Simulation summary

r2SCAN+rVV10 on rev-vdW-DF2 geometries gives an ordered monolayer of the amine C6H7N (R-NH2 → RNH2*, R = phenyl) on Rh(111) (clean surface) (molecules packed at 4.6 per nm², 2 to a cell) (remark: this kind of calculation missed its lab check; such changes were mostly too negative; not every molecule is bonded to the surface) a Φ_coated − Φ_uncoated of -1.87 eV.
r²SCAN predicts that tin at the coincidence-lattice interface of iridium (111) with the oxygen-terminated (0001) face of α-quartz SiO2 (interfacial solute density of one atom per 0.83 nm², 13:4 surface cells in coincidence at 13.9°, SiO2 side strained by -0.4% and -0.4%) (remark: not checked against measurements; an idealized interface, with no sites tried inside the SiO2; the partner has distorted; the fracture surfaces are metastable; the bare oxygen-rich face may have a lower form) has an E_seg^FS, solute from a bulk substitutional site in Ir to the Ir fracture surface (negative = binding) of -2.18 eV.
optB88-vdW on rev-vdW-DF2 geometries gives an ordered monolayer of the thiol C6H5F9S (R-SH → RS* + ½ H2, R = 1H,1H,2H,2H-perfluorohexyl) on Al(111) (clean surface) (molecules packed at 3.63 per nm², 1 to a cell) (remark: not checked against measurements; a thicker slab binds a little more weakly) a monolayer formation energy per molecule from the uncoated substrate and the vapor (negative values favorable) of -1.97 eV.
RPBE//rev-vdW-DF2 predicts that an adlayer of NH on aluminum-terminated ZrAl3(110) with the D0₂₃ structure (1.47 nm² surface supercell) (remark: not checked against measurements; the surface itself rearranges) has an average formation energy per adsorbed species at 12.2 per square nanometre, relative to NH3 and H2 in the gas phase of -0.34 eV and an average formation energy per adsorbed species at 14.3 per square nanometre, relative to NH3 and H2 in the gas phase of -0.22 eV.
r²SCAN predicts that Ni_Al in cubic AlRh [Pm-3m] (rich limits from the elemental reference phases or the onset of spontaneous vacancy formation, neglecting secondary compound phases) (remark: not checked against measurements) has a Ni impurity formation energy in the Rh-rich limit, referenced to bulk Ni of -0.29 eV and a Ni impurity formation energy in the Al-rich limit, referenced to bulk Ni of 1.50 eV.
r2SCAN+rVV10 predicts that the etch step (*O)2SiF2 + H2O(g) → (*O)SiF2(OH) + *OH (H2O breaking the Si-O back bond; once the site has reacted with 1 HF) on amorphous SiO2 surface with 4.1 fluorine atoms per square nanometer (site: Si, initial bonds: F 1.56 Å, F 1.57 Å, O 1.60 Å, O 1.60 Å, bond broken: 1.60 Å, cell area: 1.45 nm²) (remark: one patch of a glass that a learned potential made; one site of one small amorphous model; the surface is metastable, as it has a lower form; charges from the smooth valence density) has an atoms-in-molecules charge on the reacting silicon atom in the transition structure of 3.28 e and an atoms-in-molecules charge on the reacting hydrogen atom in the transition structure of 0.68 e.
PBEsol ΔSCF on r2SCAN+rVV10 geometries predicts that a surface O atom (bonded to 3 In, and to In of the adsorbate; 0.4 Å below the adsorbate-free surface's top heavy atom) beside the adsorbed product of the step O-H* + InMe3 → O-InMe2* + CH4 on In2O3(111) (bixbyite, hydroxylated, bridging OH: 3.4 nm⁻²) (θ = 0.56 nm⁻²) (remark: its lab check passed, but had no case like this; the product may have lower forms) has an O 1s BE (vs. E_vac of the adsorbate-free surface, one-point calibration to experiment) of 534.20 eV and an O 1s binding energy shift relative to the substrate peak of 0.14 eV.
G0W0@ωB97X-D3(BJ)//ωB97X-D3(BJ) gives gaseous MoCp(allyl)(CO) (name: (allyl)(carbonyl)(cyclopentadienyl)molybdenum) (remark: not checked against measurements; a ground state's spin is unsure) a binding energy of occupied level 13, counted from the highest, with levels of like energy grouped of 15.8 eV, a binding energy of occupied level 14, counted from the highest, with levels of like energy grouped of 17.7 eV, a binding energy of occupied level 15, counted from the highest, with levels of like energy grouped of 17.8 eV, a binding energy of occupied level 16, counted from the highest, with levels of like energy grouped of 18.2 eV, a binding energy of occupied level 17, counted from the highest, with levels of like energy grouped of 21.1 eV and a binding energy of occupied level 18, counted from the highest, with levels of like energy grouped of 22.8 eV.
r2SCAN with semicore states predicts that a Ga atom (bonded to 4 O at 1.82 to 1.89 Å) in amorphous InGaZnO_x (In/Ga/Zn molar ratio 3/2/1) (melt-quench model no. 8, without defects) (remark: such values missed their lab check; a learned potential made the glass) has a ⁷¹Ga QCC (C_Q) of 12.1 MHz.
ωB97M-V//ωB97X-D3(BJ) predicts that the gas-phase dissociative electron attachment e⁻ + CrO2(NEtMe)2 → CrO(NEtMe)2⁻ + O (remark: not checked against measurements; the double hybrid and the other functionals disagree) has a minimum energy thermochemically required for the reaction at 0 K of 3.03 eV.
r2SCAN on HSE06 geometries gives V_P-Mg_In in zinc-blende InP [F-43m] (charge +1, spin 1/2, about C3v symmetry, nucleus: In with 4 P at 2.55 to 2.59 Å, 4.03 Å from the atom with the most spin, mean of 3 alike) (remark: this charge is never the stable one) a Voronoi spin population of the atom of 0.006 electrons.
PBE0-D3(BJ)//ωB97X-D3(BJ) gives the gas-phase reaction of SnCl4 with (CH3)3CNH2 to form Sn((CH3)3CNH)Cl3 by proton transfer and HCl elimination a ΔH_r(T = 298 K) of 56.4 kJ/mol.
B3LYP-D4/C-PCM predicts that the intermediate of the aqueous In(OH)2(H2O)-PH2 + OH⁻ reaction (In–P cleavage, InP cluster model) (1 further explicit water, etchant at 1 mol/L, hydrolysis; at this point: with the bond broken and no new group other than water on the metal) has an indium–phosphorus separation along the bond to the leaving group of 4.447 angstrom.
GGA-PBEsol predicts that Ru30Si45O25 (amorphous) (quenched from the melt) (remark: its elements have begun to separate, so it may depend on the cell's size; a learned potential made the glass) has a typical O–O nearest-neighbor distance of 2.54 angstrom, a representative nearest-Ru distance for O atoms of 3.33 angstrom, a representative nearest-Si distance for O atoms of 1.64 angstrom, a typical Ru–Ru nearest-neighbor distance of 2.76 angstrom, a representative nearest-Si distance for Ru atoms of 2.33 angstrom and a typical Si–Si nearest-neighbor distance of 2.66 angstrom.
LAK on r2SCAN geometries predicts that an O atom (bonded to 2 In and 2 Zn; 2.67 Å from the defect) at an O vacancy holding one H (charge -1; as H on metal; the missing O was bonded to 2 In and 2 Zn; nearest metals Zn at 1.8 Å, Zn at 2.0 Å, In at 2.3 Å, In at 2.7 Å and Zn at 3.4 Å) in amorphous oxide of In and Zn in the atomic ratio 1:5 (remark: such values missed their lab check; a learned potential made the glass; it may ionize in a larger cell; metals trap two of the electrons, and in HSE06 such forms are almost never as stable as charge +1; the sign means little, as η is near 1) has a nuclear quadrupole coupling constant C_Q of ¹⁷O of -2.00 MHz.
r2SCAN+rVV10 gives Sc-doped, O-deficient tetragonal ZrO2 (P42/nmc) with Sc on 12.5% of cation sites and compensating vacancies on 3.12% of O sites (polar-phase (111) in-plane lattice, ε_∥ = +2%, this phase in its lowest-energy epitaxial orientation, single quasirandom Zr28Sc4O62 supercell) (remark: the tetragonal cell is distorted, and is tetragonal only on average) an effective coordination of Sc atoms of 6.0, a mean bond distance of Sc to its bonded neighbours of 2.142 angstrom, an effective coordination of Zr atoms of 6.6, a mean bond distance of Zr to its bonded neighbours of 2.151 angstrom, an effective coordination of O atoms of 3.4 and a mean bond distance of O to its bonded neighbours of 2.152 angstrom.
collision-limit rate theory on ωB97M-V//ωB97X-D3(BJ) gives the gas-phase ligand exchange CuI + Al(N(CH3)2)3 → Cu(N(CH3)2) + Al(N(CH3)2)2I (remark: not checked against measurements; no saddle was found, and the real rate may be far lower; the pair may be trapped as a complex) a log₁₀ of an upper limit to the reaction efficiency per collision at 100 °C in the high-pressure limit of -15.8, a log₁₀ of an upper limit to the reaction efficiency per collision at 200 °C in the high-pressure limit of -12.1, a log₁₀ of an upper limit to the reaction efficiency per collision at 300 °C in the high-pressure limit of -9.6 and a log₁₀ of an upper limit to the reaction efficiency per collision at 400 °C in the high-pressure limit of -7.9.
r2SCAN ΔSCF on r2SCAN+rVV10 geometries gives an F atom (bonded to 3 Co of the surface) of reacted CF2 (split into CF (on Co) and F (on Co)) on adsorbate-free Co (0001) facet (θ = 1.19 nm⁻²) (remark: not checked against measurements; other products may be lower) a F 1s binding energy shift relative to F bonded to C in gas-phase CF2 (work function of the adsorbate-free surface added) of -6.67 eV, a F 1s BE shift, initial-state part (adsorbate-free surface WF added, reference: F bonded to C in gas-phase CF2) of -2.23 eV and a F 1s BE shift due to final-state effects, referenced to F bound to C in CF2 vapor (WF of the adsorbate-free surface added to the BE) of -4.44 eV.
r2SCAN+rVV10 gives one Ne atom in amorphous LaAlO3 (at one cell's bottleneck, in a ring of 2 Al, 2 La and 4 O atoms, centred 1.35 Å from the nearest atom of the undisturbed glass, closest contact Ne to O 2.32 Å, at the transition state) (remark: a learned potential made the glass; bonds of the glass change; the top is approximate, as no saddle converged) a q_Bader(Ne) of -0.06 e, a displacement of the most displaced atom of the amorphous host of 0.99 angstrom and a strain energy E_strain of the host glass of 1.12 eV.
LAK ΔSCF on r2SCAN geometries gives a Ga atom (with a share of the trapped electrons; neighbours O at 1.92, 1.94 and 1.95 Å; nearest metal Ga at 2.68 Å; 1.64 Å from the defect) at an O vacancy (charge 0; the missing O was bonded to 3 Ga; nearest metals Ga at 1.5 Å, Ga at 1.6 Å, Ga at 2.6 Å, In at 3.1 Å and Ga at 3.4 Å) in amorphous In-Ga oxide (In:Ga = 1:2) (remark: not checked against measurements; a learned potential made the glass) a Ga 2p binding energy relative to the average for gallium in the defect-free film of -0.69 eV.
r2SCAN with HSE06 band edges predicts that Si on P's site in GaAl3P4 [P-43m] (an ordered alloy) (remark: such peaks were too low in GaN; this method missed its lab check on levels) has a free-to-bound emission peak (radiative electron capture, initial q = 0) of 1.30 eV.
harmonic transition-state theory on RPBE//rev-vdW-DF2 predicts that the surface reaction SiBr2CH3(ad) → CH3(ad) + SiBr2(ad) on Si-terminated MoSi2(10-11) (hexagonal phase) (remark: only an estimate, as no saddle converged) has a decadic logarithm of the forward rate coefficient in s⁻¹ at 200 °C of 2.4, a decadic logarithm of the forward rate coefficient in s⁻¹ at 300 °C of 4.2, a decadic logarithm of the forward rate coefficient in s⁻¹ at 400 °C of 5.4 and a log10 of the reverse rate constant in s⁻¹ at 300 °C, per site at unit coverages of 2.0.
GGA-PBEsol predicts that the band of the bend of OH bonded to two Zr (the higher in wavenumber of 2 such; 3 modes per cell) at the reacting site after the step O-H* + SiMe3(NMe2) → O-SiMe3* + HNMe2 on OH-terminated monoclinic ZrO2(001) (7.5 bridging OH nm⁻²) (1.1 nm² supercell) (remark: such values missed their lab check in r2SCAN+rVV10; the product may have lower forms) has a harmonic vibrational frequency (intensity-weighted average) of 1099 cm⁻¹.
r²SCAN predicts that a Ga atom (neighbours O at 1.83, 1.83 and 1.86 Å; H at 1.56 Å; nearest metal Ga at 3.13 Å; 1.56 Å from the defect) at an O vacancy holding one H (charge +1; as H on metal; the missing O was bonded to 2 In and 2 Ga; nearest metals Ga at 1.6 Å, In at 2.2 Å, In at 2.3 Å, Ga at 2.6 Å and Ga at 3.6 Å) in amorphous oxide of In and Ga in the atomic ratio 1:1 (remark: not checked against measurements; a learned potential made the glass; without the cell's charged background, about 0.2 eV higher per unit of positive charge; with the core hole its sign may differ) has a Ga 1s BE shift (initial state only) vs. mean Ga BE of the defect-free film of 0.21 eV and an initial-state Ga 1s core-level binding energy shift relative to the same atom in the defect-free structure of 0.31 eV.